First-principles data

Calculations on a vacancy on the strontium sublattice in SrBe3O4 (space group P-62c) with HSE06 (remark: further charges may be stable) yield a double acceptor level (2-/1-) above E_v of 1.35 eV and a double acceptor level (2-/1-) below E_c of 4.38 eV.
With HSE06, we obtain for oxygen-site sulfur in YScO2(O2) (space group Cm) (site 2a at 0.78 0 0.66) a transition level (3+/4+) above E_v of 1.31 eV and a transition level (3+/4+) below E_c of 4.14 eV.
With r2SCAN, we obtain for silicon-site carbon adjacent to nitrogen-site oxygen in β-silicon nitride (space group P6_3/m) a donor level (0/1+) above E_v of 2.58 eV, an acceptor level (1-/0) above E_v of 3.31 eV and a double acceptor level (2-/1-) above E_v of 3.86 eV.
Calculations on a vacancy on the sulfur sublattice in Na2Cu2ZrS4 (space group C2/m) (site 4i at 0.2 0 0.2) with r2SCAN with HSE06 band edges (remark: further charges may be stable) yield a transition level (0/2+) above E_v of 0.65 eV and a transition level (0/2+) below E_c of 0.08 eV.
With DD-RSH-CAM, we obtain for mercury-site lanthanum in HgRh2Se4 (space group Fd-3m) (remark: further charges may be stable) a donor level (0/1+) above E_v of 0.92 eV and a donor level (0/1+) below E_c of 0.01 eV.
With HSE06, we obtain for selenium-site antimony in BaB2Se6 (space group Cmce) (site 16g at 0.21 0.19 0.59) a donor level (0/1+) above E_v of 0.95 eV, a donor level (0/1+) below E_c of 1.76 eV, an acceptor level (1-/0) above E_v of 1.35 eV and an acceptor level (1-/0) below E_c of 1.36 eV.
With DD-RSH-CAM, we obtain for interstitial nitrogen in Si2(CN2)N2 (space group Aea2) a triple acceptor level (3-/2-) above E_v of 5.84 eV and a triple acceptor level (3-/2-) below E_c of 1.62 eV.
Calculations on O vacancy in Sr2B5O9(OH)·H2O (space group P1) (site 1a at 0.44 0.85 0.92) with DD-RSH-CAM (remark: further charges may be stable) yield a transition level (0/2+) above E_v of 5.86 eV and a transition level (0/2+) below E_c of 3.67 eV.
Calculations on calcium-site lanthanum in titanite-type CaAlTaO5 with r2SCAN with HSE06 band edges (remark: further charges may be stable) yield a donor level (0/1+) above E_v of 4.80 eV and a donor level (0/1+) below E_c of 0.74 eV.
Calculations on zinc-site titanium in sphalerite zinc telluride with DD-RSH-CAM yield a donor level (0/1+) above E_v of 0.86 eV and a donor level (0/1+) below E_c of 1.95 eV.
With DD-RSH-CAM, we obtain for interstitial oxygen in RbZn(HSeO3)2Cl (space group P2/c) a transition level (0/2+) above E_v of 2.33 eV, a transition level (0/2+) below E_c of 5.71 eV, a transition level (2-/0) above E_v of 4.35 eV and a transition level (2-/0) below E_c of 3.69 eV.
Calculations on oxygen-site carbon in cotunnite hafnium oxide (site 4c at 0.48 0.25 0.84) with DD-RSH-CAM (remark: further charges may be stable) yield a transition level (2+/4+) above E_v of 2.58 eV, a transition level (2+/4+) below E_c of 3.08 eV, a transition level (0/2+) above E_v of 3.55 eV, a transition level (0/2+) below E_c of 2.11 eV, an acceptor level (1-/0) above E_v of 3.58 eV and an acceptor level (1-/0) below E_c of 2.09 eV.
With r2SCAN with HSE06 band edges, we obtain for a hydrogen interstitial in Li6NBr3 (space group Ibca) a transition level (1-/1+) above E_v of 2.52 eV and a transition level (1-/1+) below E_c of 0.97 eV.
With HSE06, we obtain for aluminum-site vanadium in aluminum tetraoxycarbide (Al4CO4) (space group Cmc2_1) (site 4a at 0 0.4 0.08) a double donor level (1+/2+) above E_v of 0.41 eV, a double donor level (1+/2+) below E_c of 4.78 eV, a donor level (0/1+) above E_v of 2.19 eV, a donor level (0/1+) below E_c of 3.00 eV, an acceptor level (1-/0) above E_v of 5.03 eV and an acceptor level (1-/0) below E_c of 0.16 eV.
Calculations on silver-site holmium in chalcopyrite silver indium telluride with r2SCAN+rVV10 with HSE06 band edges (remark: further charges may be stable; 4f levels left out) yield a double donor level (1+/2+) above E_v of 0.96 eV, a double donor level (1+/2+) below E_c of 0.03 eV, a donor level (0/1+) above E_v of 0.98 eV and a donor level (0/1+) below E_c of 0.01 eV.
With r2SCAN with HSE06 band edges, we obtain for a vacancy on the fluorine sublattice in RbHfF5 (space group Cmce) (site 16g at 0.14 0.21 0.29) a donor level (0/1+) above E_v of 6.88 eV and a donor level (0/1+) below E_c of 2.24 eV.
With HSE06, we obtain for selenium-site chlorine in beta-gallium selenide a transition level (1-/1+) above E_v of 1.32 eV and a transition level (1-/1+) below E_c of 0.56 eV.
With HSE06, we obtain for N on O's site next to Zn on Ga's site in InGaZnO4 (space group P2/m) (an ordered alloy) (remark: N_O–Zn_Ga(+3) may not be converged; the host may rearrange around N_O–Zn_Ga(+2)) a triple donor level (2+/3+) above E_v of 1.42 eV and a triple donor level (2+/3+) below E_c of 1.56 eV.
With r2SCAN+rVV10 with HSE06 band edges, we obtain for oxygen-site fluorine in Au2O(SeO3)2 (space group Pba2) (site 2a at 0 0 0.69) (remark: further charges may be stable) a donor level (0/1+) above E_v of 1.64 eV, a donor level (0/1+) below E_c of 1.36 eV, an acceptor level (1-/0) above E_v of 2.38 eV and an acceptor level (1-/0) below E_c of 0.62 eV.
Calculations on a vacancy on the oxygen sublattice in AgAuO2 (space group P2_1/c) with HSE06 yield an acceptor level (1-/0) above E_v of 1.32 eV, an acceptor level (1-/0) below E_c of 0.49 eV, a double acceptor level (2-/1-) above E_v of 1.77 eV and a double acceptor level (2-/1-) below E_c of 0.05 eV.
Calculations on oxygen-site nitrogen in calcium scandate (CaSc2O4) (space group Cmcm) (site 4a at 0 0 0) with HSE06 (remark: further charges may be stable) yield an acceptor level (1-/0) above E_v of 1.83 eV and an acceptor level (1-/0) below E_c of 2.66 eV.
With HSE06, we obtain for antimony on a lattice site adjacent to interstitial silicon in diamond cubic silicon a triple donor level (2+/3+) above E_v of 0.27 eV and a triple donor level (2+/3+) below E_c of 0.87 eV.
Calculations on Sn on Sb's site in Sb4Se3S3 (space group Pmc21) (site 2b at 0.5 0.42 0.94) with DD-RSH-CAM (remark: further charges may be stable) yield a transition level (1-/1+) above E_v of 0.44 eV and a transition level (1-/1+) below E_c of 1.00 eV.
Calculations on interstitial Se in AgCuAl2Se4 (space group I-42m) with HSE06 yield a donor level (0/1+) above E_v of 0.26 eV, a donor level (0/1+) below E_c of 1.49 eV, a transition level (2-/0) above E_v of 1.71 eV and a transition level (2-/0) below E_c of 0.03 eV.